HSE06 predicts that HgCd(CO3)2 (R-3) has a cell volume per atom of 12.0 A^3/atom.